DFT results

DFT (r2SCAN) run on Y₃PdIn₅ (space group P31m), neutral vacancy on the In sublattice (VIn) (12-fold site), calculated in a cell of 27 atoms finished: D(E) averaged from about 0.4 eV below to about 0.4 eV above E_F = 0.367 states/eV per atom
OFR2 run on SrNi₃Al₂ (space group P6/mmm) finished: D(E) averaged from about 0.4 eV below to about 0.4 eV above E_F = 0.451 states/eV per atom
DFT (r2SCAN) run on potarite (PdHg), Au on the Pd site (AuPd), x_Au = 5% finished: D(E) averaged from about 0.4 eV below to about 0.4 eV above E_F = 0.292 states/eV per atom
BEEF-vdW run on Ca₂Rh₄Sn₃Sb (space group C222) finished: D(E) averaged from about 0.4 eV below to about 0.4 eV above E_F = 0.522 states/eV per atom